First-principles data

Formula; Symmetry; Case; Method; Remark; Result
orthorhombic IrY₄Te₃; Cmmm, No. 65; Sc_Y defect (next to 2 Ir and 4 Te), 1/16 substitution; r²SCAN; -; "lattice constant a 8.834 angstrom; lattice constant b 12.24 angstrom; c 4.211 angstrom; ⟨d_NN⟩ (dopant site, 6-fold coordination) 3.034 angstrom; ΔV_atom/V_atom -0.780 %"
tetragonal Al₂NiNb; P4/mmm, No. 123; Cd_Al defect, 1/16 substitution; r²SCAN; -; "lattice constant a 2.865 angstrom; c 6.976 angstrom; ⟨d_NN⟩ (dopant site, 4-fold coordination) 2.603 angstrom; ΔV_atom/V_atom 1.202 %"
MgHgSe2; P1; Zn substituting for Hg (site 1 of 2), 1 in 8; r²SCAN; -; "lattice constant a 4.039 angstrom; lattice constant b 6.683 angstrom; c 8.028 angstrom; ⟨d_NN⟩ (dopant site, 3-fold coordination) 2.443 angstrom; ΔV_atom/V_atom -1.317 %"
D022 VAl3; I4/mmm; Cr substituting for V, 11.1% Cr; PBEsol; -; "lattice constant a 3.737 angstrom; c 8.223 angstrom; ⟨d_NN⟩ (dopant site, 12-fold coordination) 2.727 angstrom; ΔV_atom/V_atom -0.433 %"
monoclinic Al₃Pd; P2₁/m, No. 11; Cd_Al defect (3-fold site), 5.56% Cd substitution; PBEsol; -; "lattice constant a 3.318 angstrom; lattice constant b 8.169 angstrom; c 4.983 angstrom; ⟨d_NN⟩ (dopant site, 3-fold coordination) 2.767 angstrom; ΔV_atom/V_atom 1.104 %"
monoclinic ordered Cd₀.₁₂₅Zn₀.₈₇₅S₀.₇₅Te₀.₂₅; Cm, No. 8; Bi_Te defect (next to 1 Cd and 3 Zn), 1/4 substitution; r²SCAN; -; "lattice constant a 13.81 angstrom; lattice constant b 7.880 angstrom; c 6.592 angstrom; ⟨d_NN⟩ (dopant site, 4-fold coordination) 2.651 angstrom; ΔV_atom/V_atom 0.256 %"
RuPdGaAl; Pmmm; -; r²SCAN; -; "lattice constant a 3.077 angstrom; lattice constant b 4.205 angstrom; c 4.227 angstrom"
orthorhombic Al₃Zn₄La₂Si; C222, No. 21; -; r²SCAN; -; "lattice constant a 6.084 angstrom; lattice constant b 6.107 angstrom; c 10.53 angstrom"
triclinic TiZrTe₃; P1̄, No. 2; Br_Te defect (4-fold site), 1/18 substitution; r²SCAN; -; "lattice constant a 3.923 angstrom; lattice constant b 7.159 angstrom; c 9.940 angstrom; ⟨d_NN⟩ (dopant site, 4-fold coordination) 2.824 angstrom; ΔV_atom/V_atom -1.095 %"
cubic CoIrMnGe; F4̄3m, No. 216; -; PBEsol; -; lattice constant a 5.881 angstrom
tetragonal Fe₂V₃; P4/mmm, No. 123; -; r²SCAN; doubtful; "lattice constant a 2.941 angstrom; c 14.74 angstrom; crystallographic density D_x 6.890 g/cm³; ⟨d_NN⟩ 2.542 angstrom; smallest interatomic separation 2.537 angstrom"
tetragonal Au₂LaGe₂; P4/nmm, No. 129; -; r²SCAN; -; "lattice constant a 4.497 angstrom; c 10.42 angstrom"
monoclinic Sn₃HfS₈; Pm, No. 6; Nb_Sn defect (site 2 of 3), 1/6 substitution; r2SCAN+D3(BJ); -; "lattice constant a 6.314 angstrom; lattice constant b 3.657 angstrom; c 11.84 angstrom; ⟨d_NN⟩ (dopant site, 6-fold coordination) 2.495 angstrom; ΔV_atom/V_atom -1.017 %"
hexagonal Ba₇F₁₂Cl₂; P6̄, No. 174; Te_Cl defect (18-fold site), 1/4 substitution; r²SCAN; -; "lattice constant a 10.71 angstrom; c 4.208 angstrom; ⟨d_NN⟩ (dopant site, 18-fold coordination) 3.597 angstrom; ΔV_atom/V_atom 2.393 %"
trigonal Zn₂Cu₂Mg₃P₄; P3̄m1, No. 164; C_P defect (3-fold site), 1/12 substitution; r²SCAN; -; "lattice constant a 3.877 angstrom; c 13.25 angstrom; ⟨d_NN⟩ (dopant site, 3-fold coordination) 2.081 angstrom; ΔV_atom/V_atom -3.614 %"
TaCoSi; Pnma; Ti substituting for Ta, 1 in 8; r²SCAN; -; "lattice constant a 6.173 angstrom; lattice constant b 3.633 angstrom; c 6.958 angstrom; ⟨d_NN⟩ (dopant site, 11-fold coordination) 2.715 angstrom; ΔV_atom/V_atom -0.261 %"
monoclinic V₂WTaC₄; P2/m, No. 10; -; r²SCAN; -; "lattice constant a 5.229 angstrom; lattice constant b 3.044 angstrom; c 5.264 angstrom"
rhombohedral Ga₃P₂As; R3, No. 146; Se_As defect (site 1 of 2), 1/4 substitution; r²SCAN; -; "lattice constant a 6.781 angstrom; c 19.20 angstrom; ⟨d_NN⟩ (dopant site, 4-fold coordination) 2.537 angstrom; ΔV_atom/V_atom 0.968 %"
triclinic ordered Pb₄SnS₂.₅Se₂.₅; P1̄, No. 2; Ga_Sn defect, 1/4 substitution; PBEsol; -; "lattice constant a 4.205 angstrom; lattice constant b 7.291 angstrom; c 17.31 angstrom; ⟨d_NN⟩ (dopant site, 6-fold coordination) 2.851 angstrom; ΔV_atom/V_atom -0.855 %"
La2CoPd3Ge4; P4mm; Y substituting for La (18-fold site), 1 in 8; r²SCAN; -; "lattice constant a 4.319 angstrom; c 9.934 angstrom; ⟨d_NN⟩ (dopant site, 18-fold coordination) 3.277 angstrom; ΔV_atom/V_atom -0.838 %"
Sr8Ca; I4/mmm; -; r²SCAN; -; "lattice constant a 12.79 angstrom; c 6.065 angstrom; crystallographic density D_x 2.482 g/cm³; ⟨d_NN⟩ 4.212 angstrom; smallest interatomic separation 4.189 angstrom"
hexagonal GaZnTa₄C₂; P6̄m2, No. 187; Sn_Ga defect, 1/4 substitution; r²SCAN; -; "lattice constant a 3.118 angstrom; c 13.67 angstrom; ⟨d_NN⟩ (dopant site, 12-fold coordination) 2.993 angstrom; ΔV_atom/V_atom 1.244 %"
tetragonal Al₃Ru₂; I4/mmm, No. 139; As_Ru defect, 5.56% As substitution; r²SCAN; -; "lattice constant a 3.092 angstrom; c 14.30 angstrom; ⟨d_NN⟩ (dopant site, 14-fold coordination) 2.858 angstrom; ΔV_atom/V_atom 1.145 %"
hexagonal Co₃Si; P6₃/mmc, No. 194; Ta_Co defect, 1/18 substitution; r²SCAN; -; "lattice constant a 4.962 angstrom; c 3.959 angstrom; ⟨d_NN⟩ (dopant site, 12-fold coordination) 2.529 angstrom; ΔV_atom/V_atom 3.866 %"